Computed values

PtBr₃ (platinum(III) bromide) [#148]; rev-vdW-DF2; shortest Br-Pt interatomic distance: 2.468 Å